Simulation summary

monoclinic sodium thallium indium bromide NaTl₂InBr₄ (P2/m, No. 10)
functional: DFT-PBEsol
remark: without LO-TO splitting
highest-frequency Γ mode without LO–TO splitting: 118 cm⁻¹

Nb3Mo2Rh (P4/mmm)
functional: DFT-r2SCAN
room-temperature resistivity: 22.9 μΩ-cm

monoclinic tungsten aluminum sulfide WAlS₄ (C2/m, No. 12)
functional: DFT-PBEsol
Debye temperature (elastic): 385.6 K

orthorhombic zirconium aluminum nitride Zr₂AlN₃ (Immm, No. 71)
functional: DFT-PBEsol
remark: without LO-TO splitting
highest-frequency Γ mode without LO–TO splitting: 645 cm⁻¹